NaCo2BiO6 (P4mm) was studied in DFT (r2SCAN), where its magnetic moment per atom equals 0.00 μB per atom.
CoNiCu2 (Pmm2) (+1.5% uniaxial strain along [001]) was studied in DFT (r2SCAN), where its magnetic moment per atom equals 0.58 μB per atom.
scandium chromite (R3c, rhombohedral) was studied in hybrid DFT (HSE06), where its magnetic moment per atom equals 0.60 μB per atom.
Within LDA (VWN), Ca₂CrReO₆ (Fm3̄m, cubic) (remark: doubtful) is found to have a magnetic moment per atom of 0.10 μB per atom.
Within PBE+U, NiFeGaO₄ (Imma, orthorhombic) is found to have a magnetic moment per atom of 0.43 μB per atom.
Within DFT (PBE), CdMn2ZnTe4 (R3m) (+1.6% uniaxial strain along [11-20], other dimensions held) is found to have a magnetic moment per atom of 1.25 μB per atom.
Within DFT (PBEsol), Ti2CrN3 (C2/m) (+3% shear strain between [010] and [001]) is found to have a magnetic moment per atom of 0.21 μB per atom.
Hf2WTiO8 (Pm) (-2.4% biaxial strain in the (001) plane) was studied in DFT (PBEsol), where its magnetic moment per atom equals 0.00 μB per atom.
BaSrRuTiO₆ (P4₂/mmc, tetragonal) was studied in DFT (PBEsol) (remark: doubtful), where its magnetic moment per atom equals 0.02 μB per atom.
VTaSe₄ (Cmmm, orthorhombic) was studied in DFT (PBE), where its magnetic moment per atom equals 0.29 μB per atom.
Experimentally, MnAu2 (I4/mmm) has a saturation moment per atom of 1.13 μB (tetragonal, in a saturating field, field-induced ferromagnetic state, fields up to 300 kOe, pulsed-field magnetization). Within DFT (r2SCAN), MnAu₂ (I4/mmm, tetragonal) is found to have a magnetic moment per atom of 1.40 μB per atom.
Within DFT-LDA, KYCu₂O₄ (Amm2, orthorhombic) (remark: doubtful) is found to have a magnetic moment per atom of 0.09 μB per atom.